Bi2Pb2Se5 (space group P-3m1); LDA (VWN) (remark: doubtful: the gap is so narrow that the bands may be inverted); directional harmonic mean hole mass ⟨1/mh*⟩⁻¹ 0.174 mₑ
ordered Hf0.5Ti0.5O2 (space group Pmn21); vdW-DF2 (remark: doubtful); directional harmonic mean hole mass ⟨1/mh*⟩⁻¹ 3.986 mₑ
h-BN (space group P63/mmc), -0.8% [11-20] uniaxial strain; GFN1-xTB (tight binding) (remark: doubtful); directional harmonic mean hole mass ⟨1/mh*⟩⁻¹ 1.244 mₑ
K2TaNbO6 (space group R3m), +4.5% biaxial strain in the (0001) plane, other dimensions held; PBE (remark: doubtful); directional harmonic mean hole mass ⟨1/mh*⟩⁻¹ 1.799 mₑ
rhombohedral Al4C3 (space group R-3m), +0.8% biaxial strain in the (0001) plane; GLLB-SC; directional harmonic mean hole mass ⟨1/mh*⟩⁻¹ 0.727 mₑ
CuMnO2 (space group P-1); TPSS (remark: doubtful); directional harmonic mean hole mass ⟨1/mh*⟩⁻¹ 3.248 mₑ
ordered In0.5Al0.5BN2 (space group Pm); PBE (remark: doubtful); directional harmonic mean hole mass ⟨1/mh*⟩⁻¹ 0.530 mₑ
Sn3ZrS8 (space group R-3m), +1.6% [0001] uniaxial strain; r²SCAN+D3(BJ)-ATM (remark: doubtful); directional harmonic mean hole mass ⟨1/mh*⟩⁻¹ 0.834 mₑ
ordered Cd0.25Hg0.25Zn0.5S (space group Cm), (100) in-plane biaxial strain of -3%; PBEsol; directional harmonic mean hole mass ⟨1/mh*⟩⁻¹ 0.272 mₑ; strain energy per atom 14.70 meV per atom; mean in-plane stress (negative in compression) -3.485 GPa
ZrGeO4 (space group Pmn21); PBE; directional harmonic mean hole mass ⟨1/mh*⟩⁻¹ 1.856 mₑ; Hill-averaged shear modulus GH 100.4 GPa; modulus of elasticity (Hill average) 257.6 GPa; νH 0.283; polycrystalline longitudinal elastic wave velocity vl 7.751 km s⁻¹
BaNCTeCl (space group P21/m); mBJ (remark: doubtful); directional harmonic mean hole mass ⟨1/mh*⟩⁻¹ 2.056 mₑ
Sn3HfO8 (space group C222); PBEsol (remark: doubtful); directional harmonic mean hole mass ⟨1/mh*⟩⁻¹ 3.003 mₑ
AlBN2 (space group Amm2), at a pressure of 1.5 GPa; r2SCAN; directional harmonic mean hole mass ⟨1/mh*⟩⁻¹ 1.603 mₑ
PbCu2O2 (space group C2/c), under +2.25% shear between [001] and [010]; r2SCAN (remark: doubtful); directional harmonic mean hole mass ⟨1/mh*⟩⁻¹ 1.825 mₑ
SrMgSe2 (space group P4/mmm); AM05; directional harmonic mean hole mass ⟨1/mh*⟩⁻¹ 0.306 mₑ
InS, sheet, +3.2% in-plane uniaxial strain perpendicular to the shortest lattice vector; r2SCAN (remark: doubtful); directional harmonic mean hole mass ⟨1/mh*⟩⁻¹ 2.835 mₑ
Ga2AlP3 (space group I-4m2), on the lattice of Ga2AlAs3; rSCAN; directional harmonic mean hole mass ⟨1/mh*⟩⁻¹ 0.229 mₑ
BaSrHf2O6 (space group Pmm2); PBE (remark: doubtful); directional harmonic mean hole mass ⟨1/mh*⟩⁻¹ 1.273 mₑ
Ga2AgLiS4 (space group I-42m), +2.4% (001) biaxial strain, out-of-plane dimension fixed; PBEsol+D3; directional harmonic mean hole mass ⟨1/mh*⟩⁻¹ 0.607 mₑ
BaCaTi2O6 (space group P4/mmm), -1% uniaxial strain along [110]; r2SCAN (remark: doubtful); directional harmonic mean hole mass ⟨1/mh*⟩⁻¹ 1.234 mₑ
ZrSiO4 (space group F-43m); LDA (remark: doubtful); directional harmonic mean hole mass ⟨1/mh*⟩⁻¹ 1.998 mₑ
GeSi4C5 (space group R3m), on the lattice of SnSi4C5; PBE; directional harmonic mean hole mass ⟨1/mh*⟩⁻¹ 0.552 mₑ
Hg3Cd2MgS6 (space group P3m1); r2SCAN; directional harmonic mean hole mass ⟨1/mh*⟩⁻¹ 0.267 mₑ
ordered Cd0.5Mg0.5S0.5Te0.5 (space group R3m); LDA; directional harmonic mean hole mass ⟨1/mh*⟩⁻¹ 0.214 mₑ
PtZrS4 (space group P2/m); PBE+D3(BJ); directional harmonic mean hole mass ⟨1/mh*⟩⁻¹ 0.530 mₑ; Hill-averaged shear modulus GH 25.37 GPa; modulus of elasticity (Hill average) 63.17 GPa; νH 0.245
ZrGeSi2O8 (space group C2/m), at a pressure of 2 GPa; AM05; directional harmonic mean hole mass ⟨1/mh*⟩⁻¹ 1.490 mₑ
ordered In0.5Ga0.5S, sheet, uniaxially strained by +0.5% along a shortest lattice vector; GLLB-SC (remark: doubtful); directional harmonic mean hole mass ⟨1/mh*⟩⁻¹ 3.707 mₑ
GeSi3C3Sn (space group C2), +3% biaxial strain in the (001) plane; optB88-vdW; directional harmonic mean hole mass ⟨1/mh*⟩⁻¹ 0.503 mₑ
rhombohedral AlF3, at the lattice parameters of GaF3; PBEsol (remark: doubtful: two programs disagree under PBEsol); directional harmonic mean hole mass ⟨1/mh*⟩⁻¹ 3.367 mₑ
ordered Sc0.8In0.2N (space group R-3m), (0001) in-plane biaxial strain of +2%; PBEsol; directional harmonic mean hole mass ⟨1/mh*⟩⁻¹ 0.591 mₑ; strain energy per atom 12.70 meV per atom; mean in-plane stress (negative in compression) 8.801 GPa
ordered Hf0.25Ti0.75O2 (space group C2/m), under +2.4% shear between [001] and [010]; GFN1-xTB (tight binding); directional harmonic mean hole mass ⟨1/mh*⟩⁻¹ 0.797 mₑ; strain energy per atom 1.564 meV per atom; shearing stress (τ) 2.146 GPa
AlN; PBE; directional harmonic mean hole mass ⟨1/mh*⟩⁻¹ 0.666 mₑ